Relaxed structures from a DFT study of these cases:
- bis(ethylcyclopentadienyl)ruthenium adsorbed on a full inhibitor layer of (dimethylamino)trimethylsilane (bound by SiMe3(NMe2) + H* → SiC3H9* + C2H7N; 3.3 per nm²) on Si0.5Ge0.5(100), with OH on each dimer's Si and H on its Ge, on alternate sides of the row
- the reaction Ge-H* + Ru(EtCp)2 → Ge-Ru(EtCp)* + EtCpH (Ru(EtCp)2 = bis(ethylcyclopentadienyl)ruthenium) at a full inhibitor layer of (dimethylamino)trimethylsilane (bound by SiMe3(NMe2) + H* → SiC3H9* + C2H7N; 3.3 per nm²) on Si0.5Ge0.5(100), with OH on each dimer's Si and H on its Ge, on alternate sides of the row
- the reaction O-[C3H9Si]* + Ru(EtCp)2 → O-Ru(EtCp)* + [C3H9Si]EtCp (Ru(EtCp)2 = bis(ethylcyclopentadienyl)ruthenium) at a full inhibitor layer of (dimethylamino)trimethylsilane (bound by SiMe3(NMe2) + H* → SiC3H9* + C2H7N; 3.3 per nm²) on Si0.5Ge0.5(100), with OH on each dimer's Si and H on its Ge, on alternate sides of the row
- bis(ethylcyclopentadienyl)ruthenium adsorbed on a full inhibitor layer of (dimethylamino)trimethylsilane (bound by SiMe3(NMe2) + H* → SiC3H9* + C2H7N; 3.3 per nm²), less one molecule per cell, on Si0.5Ge0.5(100), with OH on each dimer's Si and H on its Ge, on alternate sides of the row
- the reaction O-H* + Ru(EtCp)2 → O-Ru(EtCp)* + EtCpH (Ru(EtCp)2 = bis(ethylcyclopentadienyl)ruthenium) at a full inhibitor layer of (dimethylamino)trimethylsilane (bound by SiMe3(NMe2) + H* → SiC3H9* + C2H7N; 3.3 per nm²), less one molecule per cell, on Si0.5Ge0.5(100), with OH on each dimer's Si and H on its Ge, on alternate sides of the row
- the reaction Ge-H* + Ru(EtCp)2 → Ge-Ru(EtCp)* + EtCpH (Ru(EtCp)2 = bis(ethylcyclopentadienyl)ruthenium) at a full inhibitor layer of (dimethylamino)trimethylsilane (bound by SiMe3(NMe2) + H* → SiC3H9* + C2H7N; 3.3 per nm²), less one molecule per cell, on Si0.5Ge0.5(100), with OH on each dimer's Si and H on its Ge, on alternate sides of the row
- the reaction O-[C3H9Si]* + Ru(EtCp)2 → O-Ru(EtCp)* + [C3H9Si]EtCp (Ru(EtCp)2 = bis(ethylcyclopentadienyl)ruthenium) at a full inhibitor layer of (dimethylamino)trimethylsilane (bound by SiMe3(NMe2) + H* → SiC3H9* + C2H7N; 3.3 per nm²), less one molecule per cell, on Si0.5Ge0.5(100), with OH on each dimer's Si and H on its Ge, on alternate sides of the row

They can include metastable forms and reference structures, such as a clean host or a free molecule. Learned potentials proposed many of the starting structures, and made any amorphous part.

A slab (C26Ge28H74O4RuSi32), relaxed in r2SCAN+rVV10 with the first 32 atoms held:
165
Lattice="11.0667 0 0 0 11.0667 0 0 0 32.5" pbc="T T F"
H 3.598 0.842 6.015
H 9.121 0.841 6.005
H 4.704 1.916 6.021
H 10.257 1.954 6.036
H 0.807 3.582 6.037
H 6.372 3.599 6.016
H 1.93 4.685 6.029
H 7.483 4.721 6.046
H 9.133 6.326 6.044
H 3.584 6.371 6
H 4.724 7.489 6.036
H 10.237 7.505 6.044
H 0.831 9.102 6.049
H 6.342 9.119 6.042
H 1.928 10.234 6.016
H 7.467 10.225 6.018
Ge 2.767 0 6.959
Ge 8.3 0 6.959
Si 0 2.767 6.959
Ge 5.533 2.767 6.959
Ge 2.767 5.533 6.959
Si 8.3 5.533 6.959
Si 0 8.3 6.959
Si 5.533 8.3 6.959
Si 1.383 1.383 8.343
Ge 6.917 1.383 8.343
Si 4.15 4.15 8.343
Ge 9.683 4.15 8.343
Si 1.383 6.917 8.343
Si 6.917 6.917 8.343
Ge 4.15 9.683 8.343
Ge 9.683 9.683 8.343
Si 2.722 2.807 9.67
Si 0.046 5.516 9.702
Ge 5.536 5.532 9.727
Ge 2.753 8.28 9.74
Si 8.256 8.306 9.684
Si 5.546 11.049 9.715
Ge 0.004 0.04 9.769
Ge 8.336 2.738 9.782
Ge 4.109 1.384 10.984
Ge 9.66 6.907 10.985
Si 1.365 4.127 11.125
Si 6.942 4.156 11.061
Si 1.405 9.694 11.073
Si 9.712 1.397 11.228
Ge 4.16 6.927 11.219
Ge 6.908 9.669 11.163
Ge 5.535 2.768 12.36
Si 8.283 5.546 12.36
Ge 11.049 8.319 12.378
Si 2.776 11.058 12.378
Si 0.035 2.765 12.569
Ge 2.722 5.494 12.598
Si 5.54 8.317 12.634
Ge 8.336 11.058 12.634
Si 1.435 1.287 13.827
Ge 9.654 4.245 13.85
Si 6.973 6.843 13.835
Ge 6.809 1.413 13.937
Ge 4.23 4.1 13.921
Ge 1.274 6.955 13.939
Si 9.78 9.623 13.922
Si 4.113 9.786 13.864
Ge 3.244 2.212 15.091
Ge 7.775 3.318 15.09
Si 6.088 5.053 15.11
Ge 8.785 7.788 15.089
Ge 2.276 8.858 15.072
Si 0.544 10.553 15.1
Si 4.982 0.48 15.189
Si 10.511 6.044 15.192
H 8.447 0.334 16.131
H 2.93 5.972 16.133
H 10.728 2.659 16.165
H 5.23 8.288 16.356
H 2.805 2.631 16.501
H 8.331 8.165 16.509
H 2.603 8.583 16.547
H 8.111 3.034 16.559
O 5.337 0.101 16.746
O 5.84 5.355 16.7
O 10.832 5.615 16.739
O 0.319 10.834 16.704
C 8.64 0.233 17.203
C 10.77 2.47 17.242
C 3.099 5.811 17.202
H 2.881 4.759 17.408
C 5.244 8.023 17.417
H 8.43 10.261 17.471
Si 10.385 0.699 17.636
H 0.705 2.744 17.58
H 7.914 0.865 17.716
H 5.116 3.043 17.701
H 10.061 3.154 17.708
Si 4.843 6.232 17.689
H 2.367 6.42 17.734
H 6.237 8.269 17.803
H 4.522 8.67 17.92
H 8.034 6.346 17.984
H 10.194 8.47 18.01
H 2.629 1.34 18.127
H 0.831 8.082 18.191
H 2.747 10.655 18.216
Si 5.005 0.627 18.285
Si 10.482 6.031 18.304
H 6.63 2.531 18.429
C 5.547 2.399 18.472
H 8.384 4.707 18.512
C 10.896 7.829 18.55
C 3.173 0.52 18.597
C 8.672 5.754 18.642
H 1.418 4.795 19.176
H 6.909 10.388 19.26
C 10.685 0.365 19.445
H 5.209 2.78 19.44
C 0.391 4.972 19.496
H 6.118 5.216 19.547
C 5.17 5.747 19.463
H 10.987 3.999 19.65
H 10.851 8.084 19.613
C 5.892 10.648 19.556
H 2.985 0.559 19.673
H 8.439 6.037 19.674
H 10.606 10.371 19.687
H 0.6 0.712 19.77
H 5.354 9.727 19.786
H 4.384 5.098 19.856
H 1.826 9.482 19.913
H 9.931 0.897 20.035
H 5.217 6.632 20.103
H 2.252 6.838 20.191
H 5.954 0.161 20.483
H 0.427 5.481 20.463
C 2.333 9.006 20.736
C 2.55 7.604 20.888
H 9.736 9.32 21.756
H 10.043 6.649 21.933
C 2.9 9.662 21.871
C 3.249 7.399 22.117
H 2.902 10.727 22.057
H 3.581 6.449 22.511
Ru 1.318 8.321 22.539
C 10.249 8.79 22.545
C 10.416 7.375 22.64
H 10.817 4.494 22.718
H 1.451 4.951 22.666
C 3.467 8.671 22.736
H 5.91 9.937 22.962
H 6.152 8.204 23.15
C 0.638 4.657 23.332
C 5.758 9.096 23.64
C 10.867 9.382 23.687
H 0.897 3.702 23.794
C 0.074 7.078 23.841
H 10.909 10.437 23.911
C 4.271 8.925 23.968
C 0.4 5.726 24.391
C 0.346 8.329 24.484
H 6.346 9.274 24.542
H 3.896 9.82 24.472
H 4.139 8.093 24.666
H 10.646 5.409 25.048
H 1.283 5.817 25.031
H 0.873 8.448 25.419

A slab (C26Ge28H74O4RuSi32), relaxed in r2SCAN+rVV10 with the first 32 atoms held:
165
Lattice="11.0667 0 0 0 11.0667 0 0 0 32.5" pbc="T T F"
H 3.598 0.842 6.015
H 9.121 0.841 6.005
H 4.704 1.916 6.021
H 10.257 1.954 6.036
H 0.807 3.582 6.037
H 6.372 3.599 6.016
H 1.93 4.685 6.029
H 7.483 4.721 6.046
H 9.133 6.326 6.044
H 3.584 6.371 6
H 4.724 7.489 6.036
H 10.237 7.505 6.044
H 0.831 9.102 6.049
H 6.342 9.119 6.042
H 1.928 10.234 6.016
H 7.467 10.225 6.018
Ge 2.767 0 6.959
Ge 8.3 0 6.959
Si 0 2.767 6.959
Ge 5.533 2.767 6.959
Ge 2.767 5.533 6.959
Si 8.3 5.533 6.959
Si 0 8.3 6.959
Si 5.533 8.3 6.959
Si 1.383 1.383 8.343
Ge 6.917 1.383 8.343
Si 4.15 4.15 8.343
Ge 9.683 4.15 8.343
Si 1.383 6.917 8.343
Si 6.917 6.917 8.343
Ge 4.15 9.683 8.343
Ge 9.683 9.683 8.343
Si 2.723 2.808 9.671
Si 0.047 5.516 9.703
Ge 5.536 5.531 9.728
Ge 2.754 8.278 9.74
Si 8.256 8.306 9.684
Si 5.546 11.049 9.714
Ge 0.004 0.04 9.769
Ge 8.335 2.738 9.783
Ge 4.111 1.385 10.984
Ge 9.659 6.906 10.985
Si 1.367 4.129 11.126
Si 6.942 4.156 11.065
Si 1.406 9.694 11.072
Si 9.713 1.398 11.227
Ge 4.158 6.924 11.221
Ge 6.907 9.668 11.162
Ge 5.534 2.768 12.365
Si 8.285 5.544 12.362
Ge 11.049 8.318 12.376
Si 2.778 11.059 12.375
Si 0.039 2.767 12.567
Ge 2.722 5.492 12.607
Si 5.538 8.313 12.633
Ge 8.336 11.058 12.63
Si 1.437 1.288 13.822
Si 6.967 6.837 13.834
Ge 6.816 1.415 13.937
Ge 4.226 4.09 13.935
Ge 9.664 4.249 13.852
Ge 1.272 6.96 13.943
Si 9.777 9.623 13.917
Si 4.113 9.787 13.859
Ge 3.243 2.194 15.106
Ge 7.79 3.319 15.091
Si 6.093 5.04 15.114
Ge 8.777 7.788 15.08
Ge 2.27 8.871 15.067
Si 0.536 10.564 15.093
Si 4.993 0.474 15.186
Si 10.511 6.05 15.202
H 8.534 0.41 16.037
H 2.956 5.895 16.03
H 5.169 8.264 16.23
H 10.843 2.756 16.33
H 2.795 2.565 16.53
H 8.311 8.174 16.492
H 2.6 8.603 16.541
H 8.141 3.064 16.563
O 5.367 0.097 16.738
O 5.84 5.329 16.709
O 0.315 10.867 16.691
O 10.82 5.63 16.757
C 8.642 0.316 17.122
C 3.077 5.811 17.114
C 5.242 8.017 17.293
C 10.832 2.484 17.389
H 2.817 4.786 17.388
H 8.359 10.361 17.388
H 7.913 0.993 17.567
Si 4.811 6.244 17.625
H 2.34 6.478 17.562
H 6.271 8.22 17.598
Si 10.382 0.702 17.652
H 0.759 2.701 17.79
H 10.124 8.54 17.767
H 4.586 8.706 17.826
H 10.121 3.151 17.879
H 2.589 0.696 17.986
H 4.588 2.97 17.994
H 8.032 6.352 18.029
H 0.769 8.252 18.022
H 6.314 2.683 18.175
Si 5.032 0.538 18.3
Si 10.497 6.154 18.298
C 10.838 7.982 18.377
C 5.327 2.364 18.521
H 3 10.167 18.599
C 3.248 0.161 18.675
H 8.455 4.768 18.663
C 8.708 5.83 18.709
H 1.544 5.241 19.315
H 6.223 9.64 19.324
C 10.632 0.255 19.444
C 5.071 5.856 19.423
H 10.749 8.347 19.401
H 7.172 0.053 19.476
C 6.159 10.715 19.497
H 5.258 2.604 19.587
H 4.96 4.787 19.611
C 0.48 5.252 19.553
H 0.613 0.042 19.669
H 3.002 0.478 19.693
H 0.154 4.218 19.682
H 8.499 6.178 19.726
H 10.047 10.447 19.731
H 6.065 6.158 19.759
H 2.159 7.575 19.913
H 4.334 6.38 20.038
H 10.316 1.088 20.079
H 0.371 5.758 20.52
H 5.766 10.867 20.507
H 4.51 8.664 20.669
C 2.317 8.222 20.763
C 3.561 8.795 21.166
H 0.269 8.401 21.664
C 1.318 8.658 21.686
H 4.427 5.15 22.107
H 6.137 7.605 22.161
C 3.343 9.592 22.336
H 6.684 5.95 22.42
H 4.431 0.337 22.518
H 1.788 4.786 22.478
C 1.948 9.499 22.654
Ru 2.83 7.505 22.754
C 3.839 5.578 22.904
C 6.592 6.932 22.89
H 5.353 9.963 22.895
C 4.372 10.432 23.027
C 2.437 5.385 23.1
H 7.599 7.288 23.111
H 1.453 9.982 23.482
C 4.33 6.442 23.936
C 5.751 6.861 24.16
C 2.05 6.125 24.257
C 4.102 10.664 24.508
H 3.171 0.147 24.659
H 1.055 6.185 24.672
H 5.753 7.834 24.662
C 3.214 6.775 24.77
H 6.217 6.158 24.862
H 4.903 0.18 24.963
H 4.017 9.714 25.038
H 3.254 7.406 25.645

A slab (C26Ge28H74O4RuSi32), relaxed in r2SCAN+rVV10 with the first 32 atoms held:
165
Lattice="11.0667 0 0 0 11.0667 0 0 0 32.5" pbc="T T F"
H 3.598 0.842 6.015
H 9.121 0.841 6.005
H 4.704 1.916 6.021
H 10.257 1.954 6.036
H 0.807 3.582 6.037
H 6.372 3.599 6.016
H 1.93 4.685 6.029
H 7.483 4.721 6.046
H 9.133 6.326 6.044
H 3.584 6.371 6
H 4.724 7.489 6.036
H 10.237 7.505 6.044
H 0.831 9.102 6.049
H 6.342 9.119 6.042
H 1.928 10.234 6.016
H 7.467 10.225 6.018
Ge 2.767 0 6.959
Ge 8.3 0 6.959
Si 0 2.767 6.959
Ge 5.533 2.767 6.959
Ge 2.767 5.533 6.959
Si 8.3 5.533 6.959
Si 0 8.3 6.959
Si 5.533 8.3 6.959
Si 1.383 1.383 8.343
Ge 6.917 1.383 8.343
Si 4.15 4.15 8.343
Ge 9.683 4.15 8.343
Si 1.383 6.917 8.343
Si 6.917 6.917 8.343
Ge 4.15 9.683 8.343
Ge 9.683 9.683 8.343
Si 2.722 2.807 9.671
Si 0.046 5.515 9.703
Ge 5.538 5.531 9.728
Ge 2.755 8.278 9.741
Si 8.256 8.305 9.684
Si 5.546 11.049 9.715
Ge 0.004 0.041 9.769
Ge 8.335 2.739 9.784
Ge 4.11 1.385 10.985
Ge 9.658 6.904 10.986
Si 1.365 4.127 11.127
Si 6.944 4.157 11.069
Si 1.406 9.695 11.072
Si 9.714 1.4 11.229
Ge 4.162 6.925 11.221
Ge 6.907 9.667 11.163
Ge 5.533 2.77 12.365
Si 8.285 5.546 12.371
Ge 11.049 8.317 12.372
Si 2.777 11.058 12.377
Si 0.036 2.768 12.574
Ge 2.724 5.491 12.601
Si 5.542 8.313 12.638
Ge 8.336 11.058 12.63
Si 1.437 1.287 13.826
Si 6.971 6.84 13.849
Ge 6.813 1.414 13.937
Ge 4.227 4.097 13.934
Ge 9.662 4.252 13.865
Ge 1.277 6.958 13.933
Si 9.777 9.619 13.914
Si 4.115 9.785 13.862
Ge 3.246 2.201 15.102
Ge 7.778 3.32 15.093
Si 6.086 5.046 15.127
Ge 8.787 7.789 15.094
Ge 2.275 8.861 15.068
Si 0.541 10.55 15.086
Si 4.989 0.476 15.188
Si 10.525 6.058 15.205
H 8.467 0.345 16.055
H 10.735 2.663 16.093
H 2.941 5.939 16.116
H 5.215 8.243 16.252
H 2.813 2.586 16.525
H 8.342 8.167 16.515
H 2.591 8.59 16.544
H 8.11 3.048 16.565
O 5.348 0.097 16.744
O 5.838 5.327 16.723
O 0.306 10.832 16.688
O 10.874 5.669 16.758
C 8.626 0.281 17.136
C 10.797 2.483 17.17
C 3.092 5.833 17.194
C 5.262 8.02 17.322
H 8.382 10.326 17.437
H 0.751 2.723 17.478
H 2.836 4.804 17.459
Si 10.372 0.726 17.589
H 7.901 0.951 17.598
H 10.123 3.193 17.647
Si 4.84 6.247 17.674
H 2.373 6.495 17.679
H 6.275 8.26 17.657
H 4.572 8.702 17.82
H 4.746 3.009 17.871
H 2.56 0.848 17.971
H 8.061 6.232 18.023
H 10.069 8.473 18.032
H 0.726 8.222 18.249
Si 5.003 0.569 18.295
H 6.414 2.631 18.267
Si 10.52 6.061 18.329
C 5.377 2.381 18.503
H 2.907 10.282 18.515
C 3.196 0.263 18.64
H 8.49 4.622 18.581
C 10.807 7.885 18.584
C 8.733 5.682 18.686
C 10.661 0.401 19.396
H 0.382 3.993 19.358
H 1.571 5.294 19.446
H 7.104 10.837 19.386
H 5.199 2.67 19.542
C 0.507 5.066 19.506
C 5.135 5.862 19.468
H 5.836 9.616 19.518
C 6.034 10.688 19.53
H 10.71 8.136 19.646
H 10.469 10.421 19.635
H 0.62 0.626 19.691
H 2.955 0.554 19.667
H 4.735 4.886 19.745
H 6.199 5.873 19.708
H 8.505 5.975 19.716
H 9.989 1.017 20.002
H 4.64 6.612 20.091
H 1.843 7.637 20.187
H 0.177 5.294 20.524
H 5.785 11.056 20.53
H 3.614 9.607 20.688
C 2.442 7.739 21.077
C 3.382 8.781 21.342
H 6.581 8.797 21.771
H 10.302 9.698 21.771
H 8.997 7.705 21.942
H 10.464 6.727 21.98
C 2.45 6.847 22.195
H 1.047 0.534 22.33
H 1.862 5.947 22.296
C 9.574 7.004 22.547
C 3.973 8.549 22.625
H 8.96 6.113 22.694
C 10.91 9.742 22.66
Ru 1.818 8.827 22.856
C 6.455 8.792 22.856
H 4.994 10.385 22.929
C 0.807 10.755 22.956
C 3.391 7.348 23.146
H 6.571 7.761 23.198
C 5.079 9.34 23.243
H 7.258 9.39 23.293
C 10.883 8.806 23.743
C 9.979 7.621 23.88
H 3.632 6.898 24.098
C 1.38 10.456 24.23
H 4.971 9.332 24.332
H 9.077 7.925 24.427
H 10.476 6.872 24.503
C 0.771 9.256 24.712
H 2.137 11.034 24.739
H 0.985 8.768 25.652

A slab (C12Ge28H56O4Si32), relaxed in r2SCAN+rVV10 with the first 32 atoms held:
132
Lattice="11.0667 0 0 0 11.0667 0 0 0 27.5" pbc="T T F"
H 3.598 0.842 6.015
H 9.121 0.841 6.005
H 4.704 1.916 6.021
H 10.257 1.954 6.036
H 0.807 3.582 6.037
H 6.372 3.599 6.016
H 1.93 4.685 6.029
H 7.483 4.721 6.046
H 9.133 6.326 6.044
H 3.584 6.371 6
H 4.724 7.489 6.036
H 10.237 7.505 6.044
H 0.831 9.102 6.049
H 6.342 9.119 6.042
H 1.928 10.234 6.016
H 7.467 10.225 6.018
Ge 2.767 0 6.959
Ge 8.3 0 6.959
Si 0 2.767 6.959
Ge 5.533 2.767 6.959
Ge 2.767 5.533 6.959
Si 8.3 5.533 6.959
Si 0 8.3 6.959
Si 5.533 8.3 6.959
Si 1.383 1.383 8.343
Ge 6.917 1.383 8.343
Si 4.15 4.15 8.343
Ge 9.683 4.15 8.343
Si 1.383 6.917 8.343
Si 6.917 6.917 8.343
Ge 4.15 9.683 8.343
Ge 9.683 9.683 8.343
Si 2.722 2.808 9.669
Si 0.046 5.516 9.702
Ge 5.538 5.53 9.728
Ge 2.755 8.278 9.74
Si 8.255 8.305 9.683
Si 5.546 11.049 9.714
Ge 0.004 0.041 9.768
Ge 8.335 2.739 9.784
Ge 4.109 1.385 10.982
Ge 9.657 6.904 10.984
Si 1.366 4.128 11.125
Si 6.944 4.157 11.068
Si 1.406 9.695 11.068
Si 9.713 1.4 11.228
Ge 4.161 6.924 11.22
Ge 6.906 9.667 11.162
Ge 5.532 2.768 12.363
Si 8.285 5.546 12.37
Ge 11.047 8.32 12.368
Si 2.776 11.059 12.373
Si 0.037 2.769 12.571
Ge 2.724 5.491 12.601
Si 5.54 8.312 12.636
Ge 8.334 11.058 12.628
Si 1.437 1.288 13.822
Si 6.971 6.839 13.847
Ge 6.81 1.411 13.934
Ge 4.227 4.093 13.932
Ge 9.663 4.251 13.862
Ge 1.273 6.96 13.928
Si 9.778 9.622 13.911
Si 4.111 9.785 13.857
Ge 3.245 2.198 15.101
Ge 7.781 3.314 15.088
Si 6.092 5.038 15.119
Ge 8.789 7.791 15.088
Ge 2.268 8.865 15.06
Si 0.538 10.557 15.086
Si 4.985 0.472 15.185
Si 10.522 6.059 15.201
H 8.473 0.384 16.039
H 2.941 5.922 16.039
H 10.773 2.691 16.122
H 5.233 8.22 16.161
H 2.813 2.572 16.528
H 8.356 8.176 16.512
H 2.582 8.587 16.535
H 8.108 3.045 16.562
O 5.338 0.092 16.741
O 5.842 5.317 16.717
O 0.307 10.849 16.687
O 10.864 5.674 16.756
C 8.631 0.288 17.117
C 3.086 5.817 17.118
C 10.802 2.499 17.198
C 5.254 8.023 17.237
H 2.854 4.781 17.376
H 8.407 10.319 17.382
H 0.744 2.741 17.542
Si 10.37 0.737 17.591
H 7.893 0.928 17.601
Si 4.821 6.26 17.616
H 2.348 6.458 17.599
H 6.26 8.266 17.589
H 10.11 3.202 17.662
H 4.558 8.723 17.699
H 4.795 2.972 17.876
H 10.312 8.541 17.939
H 2.542 0.831 18.042
H 8.074 6.389 18.034
Si 4.998 0.529 18.304
Si 10.525 6.093 18.324
H 6.437 2.572 18.354
H 0.9 8.132 18.364
C 5.386 2.336 18.539
H 8.439 4.739 18.517
H 2.911 10.241 18.495
C 10.92 7.896 18.577
C 3.197 0.216 18.663
C 8.721 5.784 18.672
H 1.545 5.154 19.336
H 7.082 10.611 19.284
C 10.628 0.42 19.405
C 5.062 5.919 19.428
H 0.2 4.027 19.517
C 0.473 5.082 19.521
C 6.016 10.603 19.514
H 5.16 2.625 19.569
H 10.725 8.172 19.617
H 5.692 9.564 19.58
H 2.988 0.452 19.711
H 0.593 0.605 19.708
H 4.759 4.906 19.694
H 8.5 6.037 19.713
H 6.101 6.055 19.731
H 10.371 10.464 19.682
H 9.985 1.093 19.98
H 4.449 6.615 20.01
H 0.287 5.466 20.528
H 5.89 11.049 20.505

A slab (C23Ge28H66O4RuSi31), relaxed in r2SCAN+rVV10 with the first 32 atoms held:
153
Lattice="11.0667 0 0 0 11.0667 0 0 0 32.5" pbc="T T F"
H 3.598 0.842 6.015
H 9.121 0.841 6.005
H 4.704 1.916 6.021
H 10.257 1.954 6.036
H 0.807 3.582 6.037
H 6.372 3.599 6.016
H 1.93 4.685 6.029
H 7.483 4.721 6.046
H 9.133 6.326 6.044
H 3.584 6.371 6
H 4.724 7.489 6.036
H 10.237 7.505 6.044
H 0.831 9.102 6.049
H 6.342 9.119 6.042
H 1.928 10.234 6.016
H 7.467 10.225 6.018
Ge 2.767 0 6.959
Ge 8.3 0 6.959
Si 0 2.767 6.959
Ge 5.533 2.767 6.959
Ge 2.767 5.533 6.959
Si 8.3 5.533 6.959
Si 0 8.3 6.959
Si 5.533 8.3 6.959
Si 1.383 1.383 8.343
Ge 6.917 1.383 8.343
Si 4.15 4.15 8.343
Ge 9.683 4.15 8.343
Si 1.383 6.917 8.343
Si 6.917 6.917 8.343
Ge 4.15 9.683 8.343
Ge 9.683 9.683 8.343
Si 2.719 2.811 9.669
Si 0.046 5.515 9.704
Ge 5.538 5.53 9.725
Ge 2.752 8.28 9.74
Si 8.261 8.303 9.685
Si 5.547 11.049 9.713
Ge 0.001 0.041 9.766
Ge 8.338 2.736 9.784
Ge 4.105 1.386 10.977
Ge 9.663 6.905 10.992
Si 1.361 4.126 11.129
Si 6.946 4.158 11.061
Si 1.397 9.694 11.069
Si 9.716 1.397 11.232
Ge 4.159 6.922 11.216
Ge 6.914 9.67 11.158
Ge 5.533 2.769 12.348
Si 8.287 5.543 12.368
Ge 11.054 8.317 12.387
Si 2.762 11.064 12.365
Si 0.037 2.764 12.581
Ge 2.717 5.494 12.601
Si 5.543 8.313 12.618
Ge 8.344 11.054 12.636
Si 1.436 1.283 13.842
Si 6.971 6.845 13.833
Si 4.109 9.786 13.819
Ge 6.811 1.419 13.922
Ge 4.227 4.095 13.913
Ge 9.659 4.247 13.867
Si 9.789 9.617 13.934
Ge 1.282 6.959 13.955
Si 4.981 0.466 15.143
Ge 3.257 2.206 15.101
Ge 7.765 3.325 15.09
Si 6.077 5.055 15.098
Ge 8.781 7.781 15.096
Ge 2.304 8.867 15.077
Si 0.554 10.548 15.125
Si 10.52 6.047 15.214
H 8.582 0.398 15.818
H 3.017 6.08 16.11
H 10.798 2.709 16.206
H 2.855 2.613 16.53
H 8.306 8.136 16.515
H 2.701 8.602 16.539
H 8.075 3.059 16.57
O 5.404 0 16.669
O 5.826 5.342 16.689
O 0.322 10.845 16.726
O 10.849 5.644 16.769
C 8.625 0.257 16.901
H 5.293 8.338 16.99
H 8.4 10.272 17.098
C 3.077 5.842 17.175
H 7.82 0.849 17.33
C 10.773 2.469 17.273
H 2.72 4.816 17.298
H 4.867 0.216 17.448
Si 10.295 0.7 17.574
H 0.703 2.668 17.674
H 10.075 3.165 17.737
H 2.378 6.506 17.685
H 2.832 0.985 17.808
Si 4.819 6.038 17.795
H 8.044 6.09 17.902
C 5.344 7.816 17.95
H 10.071 8.503 18.024
H 0.728 8.2 18.136
Si 10.494 6.076 18.329
H 6.384 7.864 18.288
C 10.823 7.898 18.536
H 6.436 1.95 18.672
C 8.702 5.704 18.684
H 4.74 8.388 18.659
H 6.649 10.322 18.705
H 8.511 4.63 18.765
H 2.816 9.552 18.775
C 2.784 0.713 18.851
H 4.802 4.049 19.253
C 10.327 0.336 19.396
C 5.024 5.111 19.398
H 1.546 5.266 19.398
C 2.756 10.45 19.37
C 6.349 1.312 19.54
H 0.265 4.056 19.535
C 0.475 5.126 19.549
H 8.406 6.168 19.63
H 10.804 8.17 19.595
H 10.125 10.352 19.605
C 6.46 10.952 19.56
H 6.043 5.193 19.784
H 0.205 0.606 19.866
H 9.529 0.921 19.868
C 2.641 1.618 19.947
H 2.611 2.696 19.884
Ru 4.464 0.472 20.233
H 4.339 5.49 20.162
H 2.255 7.76 20.269
H 0.234 5.495 20.552
H 8.477 8.828 20.611
H 6.034 8.4 20.68
C 2.59 10.516 20.787
C 6.102 1.75 20.877
H 3.877 8.036 20.911
C 6.288 10.501 20.906
C 2.525 0.838 21.139
H 5.96 2.772 21.193
C 2.817 8.021 21.169
C 6.474 9.101 21.393
C 7.958 8.763 21.57
C 6.063 0.593 21.714
C 2.377 9.368 21.724
H 2.656 7.226 21.899
H 8.087 7.752 21.96
H 1.307 9.326 21.968
H 2.394 1.224 22.139
H 5.942 8.969 22.34
H 8.442 9.462 22.256
H 2.893 9.574 22.667
H 5.89 0.586 22.781
